## ionizing collision of an electron with a free RuOCl2 molecule producing RuCl2 + O⁺ + 2e
ωB97M-V//ωB97X-D3(BJ) results
remark: not checked against measurements; a ground state's spin is unsure
thermodynamic threshold energy at 0 K: 17.83 eV

## pair of neutral Tc and Sn atoms in vacuum, spin-polarized (unrestricted), lowest state found
scalar-relativistic r2SCAN results
N↑ − N↓ at 1.5 Å separation: 3
N↑ − N↓ at 1.6 Å separation: 3
N↑ − N↓ at 1.8 Å separation: 3
N↑ − N↓ at 2 Å separation: 3

## bis(1-dimethylamino-2-methyl-2-propoxo)tin adsorbed on bare Cu(111), coverage 0.67 per nm², intact
vdW-DF2 results
remark: partly dissociated, with a bond stretched by over 18%
shortest Sn(adsorbate)-Cu(surface) bond length: 2.85 Å

## PtSi (Pnma, orthorhombic), unsupported (100) film with a thickness of 0.56 nm, made, 8 atomic layers thick, terminated on each side by Si 0.96 Å above the next Pt plane before relaxation, current in the [010] direction at 300 K
RPBE on rescaled r2SCAN geometries results
remark: not checked against measurements
ballistic conductance per unit width for a Fermi level shift of -0.2 eV: 5.88 G₀/nm
ballistic conductance per unit width for a Fermi level shift of -0.1 eV: 6.27 G₀/nm
ballistic conductance per unit width for a Fermi level shift of +0.1 eV: 4.58 G₀/nm
ballistic conductance per unit width for a Fermi level shift of +0.2 eV: 4.47 G₀/nm

## dissociative ionization of gas-phase AlCl2 by electron impact to give AlCl⁺ + Cl + 2e⁻
CCSD(T)//ωB97X-D3(BJ) results
remark: not checked against measurements
thermodynamic threshold energy at 0 K: 12.20 eV

## a-HfO2 with an OH site density of 6.7 sites/nm², reaction O-[C6H15Si]* + HfCp(NMe2)3 → O-Hf(C5H5)(NMe2)2* + [C6H15Si]NMe2 (HfCp(NMe2)3 = (cyclopentadienyl)tris(dimethylamido)hafnium) at a full inhibitor layer of butyl(dimethylamino)dimethylsilane (bound by SiMe2(nBu)(NMe2) + H* → SiC6H15* + C2H7N; 2.5 per nm²), 10 Pa gas pressure, 1.19 nm² cell
transition-state theory on optB88-vdW//r2SCAN+rVV10 results
remark: not checked against measurements; from a constrained structure, not a true saddle; one patch of a glass that a learned potential made; the final products' energy is unknown; with estimated vibrations
log₁₀ of the net reaction rate per surface site (s⁻¹) at 150 °C, side reactions ignored: -48.8
log₁₀ of the net reaction rate per surface site (s⁻¹) at 250 °C, side reactions ignored: -40.8
log₁₀ of the net reaction rate per surface site (s⁻¹) at 350 °C, side reactions ignored: -35.4

## cleavage of adsorbed SiCl2CH3 into adsorbed SiClCH3 and one Cl adatom on the Si-terminated (021) face of TiSi2 in the C49 structure (lattice constants ordered a < c < b)
rev-vdW-DF2 results
remark: this method missed its lab check; the saddle is mainly another motion than the bond's breaking
forward barrier Ea,fwd, referenced to the adsorbed reactant: 0.48 eV

## a-In–Ga–Zn–O with cation ratio In:Ga:Zn = 1:1:4, Zn atom (bonded to 4 O and 1 H; to 4 O without the defect; 1.71 Å from the defect) at an O vacancy holding one H (charge -1; as H on metal; the missing O was bonded to 4 Zn; nearest metals Zn at 1.1 Å, Zn at 1.6 Å, Zn at 2.2 Å, Zn at 3.2 Å and Zn at 3.3 Å)
HSE06 on r2SCAN geometries results
remark: such values missed their lab check; a learned potential made the glass; metals trap two of the electrons, and in HSE06 such forms are almost never as stable as charge +1; includes a lasting rearrangement of the glass
⁶⁷Zn NMR quadrupolar coupling parameter C_Q: 17.6 MHz

## beta-Si3N4, B interstitial (B_i), defect charge of +1
HSE06 hybrid DFT results
remark: its small supercell probably lowers the symmetry
distance between B and its 4th closest N neighbour: 2.44 Å
bond-stretching force constant k between B and its 4th closest N atom: -2.6 eV/Å²
distance between B and its 5th closest N neighbour: 2.48 Å
bond-stretching force constant k between B and its 5th closest N atom: -3.0 eV/Å²

## CF4 on am-SiO2 with a surface OH concentration of 4.1×10¹⁴ cm⁻², coverage 0.69 × 10¹⁴ cm⁻², molecular state
ωB97M-V//r2SCAN+rVV10 results
remark: the same calculation in r2SCAN+rVV10 missed its lab check; one small patch, and a learned potential made the glass; the surface is metastable, as it has a lower form
adsorption energy, negative when adsorption is favourable: -0.35 eV

## Al(acac)(CH3)2 adsorbed on Al/Sc-terminated Al3Sc(111), acac: acetylacetonate
detailed balance with unit sticking on optB88-vdW//rev-vdW-DF2 results
remark: the same calculation in rev-vdW-DF2 missed its lab check on binding energies
log10(k_des/s⁻¹) at 200 °C: 2.7
log10(k_des/s⁻¹) at 300 °C: 5.7
log10(k_des/s⁻¹) at 400 °C: 7.8

## Ge (Fd-3m) with Ga on 3.12% of the Ge sites (1.4×10²¹ cm⁻³), periodic array of neutral dopants, at the undoped r2SCAN lattice
r2SCAN meta-GGA results
remark: not checked against measurements
calculated change in Eg due only to the lattice strain from the dopants: 0.000 eV

## Hf–O scission by 2 HF(aq) in the Hf(OH)3-OHf(OH)3 cluster representing HfO2, 3 additional explicit water molecules, 1 M preassociated etchant, incoming ligand binds to the metal first
ωB97M-V/C-PCM//B3LYP-D4 results
remark: this method missed its lab check; the metal has fewer neighbors than in many solids, so may react far more easily than its film; the metal may hold too few waters; ωB97M-V's barriers on metals are below measured ones; forms with a further bridge, which can be much lower, were left out
largest free energy barrier at 25 °C measured from the reactants or any preceding minimum: 76.7 kJ/mol
log10 of the Eyring rate constant per bond (s⁻¹) at 25 °C and 1 M preassociated etchant: -0.6

## clean (0001) surface of ruthenium, reaction RuO4 → RuO3* + O* at a full inhibitor layer of methanethiol (bound by MeSH → CH3S* + ½ H2; 6.3 per nm²), supercell area of 1.57 nm²
r2SCAN+rVV10 results
remark: an unconfirmed saddle; other bonds change too; the inhibitors move aside, over an unknown barrier
Bader partial charge on the reacting O atom in the transition-state structure: -0.90 e

## HfZrO4 (P-1, triclinic), P at the Zr position (PZr), chemically ordered alloy
r2SCAN with HSE06 band edges results
remark: the host's gap may be too narrow; this method missed its lab check
E(-/+) - E_VBM: 3.10 eV
E_CBM - E(-/+): 2.28 eV

## gaseous N,N'-dimethyl-2,4-pentanediimine (enamine) (Hnacnac), C atom (bonded to 3 H and C; C-C 1.50 Å), isolated molecule
r2SCAN ΔSCF on r2SCAN+rVV10 geometries results
C 1s BE (vs. E_vac, one-point calibration to experiment): 290.70 eV
C 1s BE shift from C with 4 bonded H neighbors in CH4 vapor: -0.14 eV
initial-state part of BE(C 1s) − BE(1s of C bonded to 4 H in CH4 gas): 0.62 eV
screening term in ΔEB(C 1s) relative to C bound to 4 H in CH4(g): -0.76 eV

## CH3CH(a) → CH2CH(a) + H(a) on the Ni(111) facet
optB88-vdW//rev-vdW-DF2 results
remark: not checked against measurements
reaction energy E_rxn, non-interacting separate adsorbates: -0.01 eV

## heavily doped InGaZnO4 (R3m) in which 1.4×10²¹ germanium atoms per cm³ replace 11.1% of the zinc atoms, crystalline, Ga and Zn in distinct layers, ordered neutral dopants, lattice constants fixed at pristine r2SCAN values, SOC neglected
TASK on r2SCAN geometries results
remark: the same calculation in HSE06 missed its lab check
Fermi level relative to the valence band maximum: 4.366 eV
optical band gap widening: 1.700 eV
optical m* for n-type carriers: 0.601 m0
unscreened plasma energy ħω_p: 2.50 eV

## α-PbO2-type TiO2 co-doped with 1 W on Ti sites and 2 N on O sites in 8 formula units, energetically preferred among sampled configurations, mechanically free
GGA-PBEsol results
remark: the same calculation in r2SCAN+rVV10 missed its lab check; these methods wrongly put other TiO2 phases below rutile; the α-PbO2-type cell's phonons weren't tested
relative phase energy E − E(rutile): -17.2 meV per formula unit

## gaseous InF2I, name: difluoroiodoindium
binary-encounter-Bethe (BEB) theory on Hartree-Fock orbitals with an ωB97M-V threshold results
remark: not checked against measurements
peak electron-impact total ionization cross section (TICS): 9.58 Å²
electron energy at the peak of the ionisation cross section: 83 eV

## the gas-phase reaction Al(iPr-amd)Cl2 → AlCl2 + iPr-amd, iPr-amd: N,N'-diisopropylacetamidinate
ωB97M-V//PBE0-D3(BJ) results
remark: not checked against measurements
ΔrH(298 K): 535.0 kJ/mol

## RhAl (Pm-3m, cubic), unsupported (111) film with a thickness of 1.12 nm, made, 13 atomic layers, Al-terminated on both sides, T = 300 K, transport along [10-1]
PBEsol + non-self-consistent spin-orbit coupling on rescaled r2SCAN geometries results
remark: not checked against measurements
ballistic conductance per unit width for a Fermi level shift of -0.2 eV: 8.40 G₀/nm
ballistic conductance per unit width for a Fermi level shift of -0.1 eV: 8.17 G₀/nm
ballistic conductance per unit width for a Fermi level shift of +0.1 eV: 7.64 G₀/nm
ballistic conductance per unit width for a Fermi level shift of +0.2 eV: 5.58 G₀/nm

## NH3* + Cl* → NH2* + HCl* on Ru/Si-terminated CsCl-type RuSi(110)
r2SCAN+rVV10//rev-vdW-DF2 results
remark: not checked against measurements
reaction energy E_rxn, non-interacting separate adsorbates: 1.25 eV

## aluminum silicate model compound Si(OH)3-OAl(OH)2(H2O) undergoing Si–O cleavage by HF2⁻ in aqueous medium, 3 additional explicit water molecules, 1 M etchant, associative mechanism
ωB97M-V/SMD//B3LYP-D4 results
remark: this method missed its lab check; includes the metal's uptake of water; the metal may hold too few waters; forms with a further bridge, which can be much lower, were left out
ΔE_elec of the reactant complex vs. separated reactants: -98.4 kJ/mol
ΔEel(separated reactants → TS1, Si–F formation + H transfer): -42.8 kJ/mol
electronic energy ΔE of the first intermediate (an adduct) with the separated reactants as zero: -55.8 kJ/mol
electronic energy of the second saddle point (3 H transferred) relative to the separated-reactant asymptote: -38.2 kJ/mol
ΔE_elec of INT2 (adduct) vs. separated reactants: -74.5 kJ/mol
electronic energy ΔE of the third TS (rupture of the Si–O bond) measured from the isolated reactants: -70.3 kJ/mol

## a-In–Ga–Zn–O with cation ratio In:Ga:Zn = 2:2:1, In atom (bonded to 5 O; 2.75 Å from the defect) at interstitial H (charge +1; as a hydroxyl; nearest metals Ga at 2.3 Å, Ga at 2.4 Å, Ga at 2.6 Å, Zn at 2.7 Å and In at 2.7 Å)
r2SCAN meta-GGA results
remark: such values missed their lab check, which had only other elements; a learned potential made the glass; the sign means little, as η is near 1
C_Q (e²qQ/h) of ¹¹⁵In: -115 MHz
EFG tensor asymmetry: 0.99

## pair of neutral He and V atoms in vacuum, lowest state found, head-on (180° c.m. scattering), c.m. energies
scalar-relativistic Hartree-Fock results
remark: not checked against measurements
turning-point distance for a collision energy of 1000 eV: 0.2135 Å
turning-point distance for a collision energy of 3000 eV: 0.1108 Å

## Ru in place of one Si atom 0.6 Å below the Ni-terminated δ-Ni2Si(100) surface, axes b < a < c
rev-vdW-DF2 results
remark: this method missed its lab check on pure metals; reference state: metastable, as a structure with a displaced host atom lies lower
ΔE_seg (this site minus the equivalent site at 3.5 Å depth): -0.31 eV

## low-density amorphous structure of InGaZnO4 at 4.75 grams per cubic centimetre, O atom (bonded to 1 In, 1 Ga and 1 Zn; 2.70 Å from the defect) at an O vacancy holding one H (charge +1; as H on metal; the missing O was bonded to 1 In and 2 Ga; nearest metals In at 2.0 Å, Ga at 2.7 Å, Ga at 2.9 Å, Zn at 3.2 Å and Zn at 3.3 Å)
r2SCAN meta-GGA results
remark: such values missed their lab check; a learned potential made the glass; includes a lasting rearrangement of the glass
¹⁷O quadrupolar coupling constant C_Q: 5.50 MHz
EFG tensor asymmetry: 0.23

## wurtzite ZnO, As at the O position (AsO), q = -1, defect density 1×10²⁰ cm⁻³, without phonon-carrier scattering, orientational average
r2SCAN + T-matrix and Boltzmann transport results
remark: this method missed its lab check on dopants that give free carriers; the defect's scattering is probably a little low
κph at 300 K for a 20 nm phonon-boundary scattering length: 8.75 W/(m K)
κph at 300 K for a 100 nm phonon-boundary scattering length: 14.7 W/(m K)
κph at 300 K for a 1000 nm phonon-boundary scattering length: 21.0 W/(m K)

## Al(CH3)3···Si(OH)(OSiH3)3 reactant complex on the gas-phase pathway to Al(CH3)2(OH) + Si(CH3)(OSiH3)3, singlet; second reactant: a molecular model of a lone silanol; surface modeled: silica
r2SCAN-D4//ωB97X-D3(BJ) results
remark: not checked against measurements
enthalpy minus the summed enthalpies of the isolated reactants, all at 298 K: -75.2 kJ/mol

## an adlayer of atomic H on Al/Co-terminated CoAl(110), 0.91 nm² cell
rev-vdW-DF2 results
work function at a coverage of 23.0 per nm²: 4.86 eV
mean net charge per adsorbate from Bader analysis, coverage 23.0 per nm²: -0.39 e

## gas-phase ion-pair formation e⁻ + GaH(NEtMe) → Ga(NEtMe)⁺ + H⁻ + e⁻
ωB97M-V//ωB97X-D3(BJ) results
remark: not checked against measurements
thermodynamic threshold energy at 0 K: 7.78 eV